Computed values

Compound  Space group  Case  Functional  Result
strontium iron niobate (Sr2FeNbO6)  I4/m, no. 87  -  r2SCAN+U  magnetization M 0.00 μB/atom
Am2CoAl4Ge2  I4/mmm, no. 139  -  PBEsol  ΔE(f → empty bands) in the Hubbard-I limit 3.1 eV
Ca3Ni2Ge3  Cmcm  (010) surface, no spin  r²SCAN  vacuum work function 2.45 eV
ordered Sb2Te1.5Se1.5  R3m, no. 160  (0001) surface plane, alternative termination  r2SCAN+rVV10  E_surf 0.17 J/m²
HeBa3In2O6  I4/mmm  -  r2SCAN+rVV10  ΔH_f -2.23 eV atom⁻¹
Rb2ZnO2  Ibam, no. 72  -  r2SCAN+rVV10  mass density 4.85 g cm⁻³; decomposition energy (negative if stable) -15 meV per atom; E_coh per atom 3.28 eV atom⁻¹
TmFe4Si2  P4_2/mnm, no. 136  NM calculation  r²SCAN  volume per atom 12.7 Å³ per atom
barium manganese tetrafluoride (BaMnF4)  Cmc2_1, no. 36  neutral Mn vacancy, at the Mn-rich extreme  r2SCAN+U  energy of formation 4.62 eV
Y2InSe  Cmcm, no. 63  -  r2SCAN+rVV10  mass density 6.00 g cm⁻³; decomposition energy (negative if stable) -8 meV per atom; E_coh per atom 4.86 eV atom⁻¹; D(E_F) 0.44 per eV per atom
HfNbB2  Amm2, no. 38  (111) surface plane  LDA  E_surf 3.20 J/m²
Fe7Si4O16  P2_1/c, no. 14  (100) surface plane  r²SCAN  E_surf 0.75 J/m²
KMgAsO4  R-3, no. 148  -  HSE06  theoretical direct band gap 5.80 eV